Compound & Space group & Method & Remark & E$_{form}$ [eV/atom] \\
\hline
tetragonal Al$_2$CdMn & I4/mmm, #139 & DFT-PBEsol & - & 0.01 \\
GdAgO2 & P63/mmc & DFT-PBEsol & - & -2.27 \\
Ag8Al & C2/m & TM & - & -0.03 \\
tetragonal Bi$_2$Sr$_5$OSe & P4/mmm, #123 & PBEsol+D3(BJ) & doubtful: it includes the strain energy of another functional's geometry & -1.65 \\